Simulation summary

Compound	Symmetry	Case	Functional	Mean atomic volume [Å³ per atom]
In4GaP4Bi	Imm2, #44	-	LDA	25.8
Sr2Zn3Al	P-6m2	-	HISS	26.5
Ir6RuHf	P4/mmm, #123	-	OFR2	14.6
AlRuTa	Cmcm, #63	-	HISS	15.4
MgO2	Immm, #71	-	HSE	9.5
Zn4BeS4Te	R3m, #160	-	r²SCAN	20.2
In4NSbPAs	Cm, #8	-	LDA	24.5
Al2PtMo	P4/mmm, #123	-	MS2	14.5
Pb4S3Se	P4/mmm, #123	-	SCAN+rVV10	26.9
SrB2PtO6	R-3, #148	(11-20) biaxial strain, ε = +2%	GGA-PBEsol	11.7
Ga2Au2SeTe3	C2, #5	-	HSE	28.6
WNb2C2Si	P63/mmc	-	SCAN+rVV10	12.5
K4SeTe	R-3m, #166	-	r²SCAN+D3(BJ)	40.1
Bi2BeCs4	R-3m, #166	-	PET-OMat-S (machine-learned potential)	54.5
LaSc2AlN4	Pmmm	-	r²SCAN	12.5
CuAuSr2	Amm2, #38	-	PET-MAD-S 1.6 (machine-learned potential)	28.8